{"compound": "Ba2 Se4 Ti1", "space_group": "P21/m", "method": "r2SCAN+rVV10", "calculated direct gap Eg^dir [eV]": 2.18}
{"compound": "B2 Cs1 F8 K1", "space_group": "R-3m", "method": "HSE06 hybrid DFT", "calculated direct gap Eg^dir [eV]": 10.38, "bandgap calculated with spin–orbit coupling (SOC) [eV]": 10.38}
{"compound": "C14H18O4", "space_group": "P21", "method": "r2SCAN+rVV10", "calculated direct gap Eg^dir [eV]": 3.36}
{"compound": "Ac5 I3 O10 Te2", "space_group": "C2/m", "method": "r2SCAN meta-GGA", "calculated direct gap Eg^dir [eV]": 3.46, "bandgap calculated with spin–orbit coupling (SOC) [eV]": 3.05}